First-principles data

Within PBEsol, a neutral Cu monovacancy (site 1 of 2) in InCu₆Ag (P6̄m2, hexagonal) (24-site supercell, all Δμ = 0 relative to the elemental phases) is found to have an energy of formation of 0.79 eV.
Zn₃PdPt₂Zr₃ (P31m, trigonal) was studied in WC, where its mean density of states in a window of roughly ±0.4 eV centred on EF equals 0.643 states/eV per atom.
As measured, undoped SiO2 (quartz, P3121) has a band gap of 9.0 eV (approximate). Within HSE06, N substituting for O (site 3 of 3) in SiO2 (Ama2) (1 in 24) is found to have a theoretical widest DOS gap near the Fermi level EF of 3.442 eV, a theoretical energy of the lowest unoccupied state relative to the highest occupied state of 3.011 eV, a net spin magnetization integrated over the cell of 1 μB and a largest on-site spin moment of 0.615 μB.
Within SevenNet-l3i5+D3(BJ) (machine-learned potential), Sr2ZrSnO6 (P21/c) is found to have a Hill shear modulus of 79.72 GPa, a Hill-averaged Young's modulus of 204.1 GPa, a Poisson's ratio (Voigt–Reuss–Hill average) of 0.280, a longitudinal sound velocity vl (polycrystalline) of 6.713 km/s, a transverse wave speed cT in a polycrystalline solid of 3.711 km/s and a θD from the mean sound velocity of 513.2 K.